## orthorhombic Pca2₁ HfO₂, (111) film at -2% in-plane biaxial strain, single-domain switching, polar and nonpolar (spacer) layers trading places
HSE06 on r²SCAN+rVV10 geometries results
computed bandgap (at the transition state): 6.5 eV

## H_i defect in amorphous In-Si oxide, cation ratio In:Si = 5:1, In–H–In bridge in charge state -1, bonds of 1.91 and 1.93 Å, min. H···O separation 2.52 Å
r2SCAN results
remark: a learned potential made the glass; this method's wavenumbers just missed their lab check
ω_max of H (harmonic): 1227 cm⁻¹
Bader charge of H: -0.41 e

## HCl adsorbate on the NiSi(111) slab with mixed Ni–Si termination and a pre-existing O adlayer of 10.4 atoms/nm², simulation cell of 1.16 nm² in the surface plane
optB88-vdW//rev-vdW-DF2 results
remark: the same calculation in rev-vdW-DF2 missed its lab check on clean surfaces; the surface itself rearranges; the layer rearranges into a lower form than its reference; the layer has a lower arrangement that the search missed; the search may have missed a lower arrangement of the layer; may include a further rebuilding of the surface; it binds differently on the clean surface
shift in adsorption energy vs. the clean surface (positive if weaker): -0.03 eV

## the reaction BN* → B* + N* on Si-terminated MnP-type RhSi(011) (axes b < a < c)
r²SCAN+rVV10//rev-vdW-DF2 results
remark: the same calculation in rev-vdW-DF2 missed its lab check
forward activation barrier from the adsorbed reactant: 2.95 eV

## amorphous In-Ga-Zn oxide (In:Ga:Zn = 2:2:1), O atom (bonded to 1 In and 3 Ga at 1.95 to 2.06 Å), defect-free, quenched sample 5
r²SCAN with semicore states results
remark: such values missed their lab check; a learned potential made the glass
electric quadrupole coupling constant C_Q of the O-17 nucleus: 2.23 MHz

## Si(111), with one H on each top Si atom, after adsorbing 1.7 H per nm², removal of one surface atom as SiH2(g), 1.15 nm² cell
rev-vdW-DF2//r²SCAN+rVV10 results
remark: not checked against measurements; a rebuilt layer, which a real surface needn't reach; an upper bound
minimum removal energy over the sites sampled, any ligands coming from the surface: 4.20 eV

## amorphous In-Ga oxide (In:Ga = 1:1), O atom (neighbours Ga at 1.86 Å (which has 4 O), Ga at 1.90 Å (4 O), Ga at 1.92 Å (4 O); 2.61 Å from the defect) at an O vacancy (charge 0; the missing O was bonded to 2 In and 1 Ga; nearest metals In at 1.6 Å, In at 1.8 Å, Ga at 2.2 Å, Ga at 3.6 Å and Ga at 3.7 Å), 1 eV broadening, energy scale calibrated to ZnO's measured peak
r²SCAN with a full core hole results
remark: not checked against measurements; a learned potential made the glass
O K-edge absorption intensity at the top of peak 1 of 2 (as a cross section): 1.50 Mb
O K-edge absorption cross section at the 2nd of 2 peaks: 0.39 Mb

## one Ga atom on free-standing monolayer 1T-HfS2 with two S vacancies, one in each face and as close as they can be
HSE06+rVV10 on r²SCAN+rVV10 geometries results
remark: the same calculation in r2SCAN+rVV10 missed its lab check; may not be converged
energy of the transition state for crossing the sheet, with the free atom as zero: -2.26 eV
transition-state energy for passing through the sheet, relative to an adatom on the pristine sheet: -0.05 eV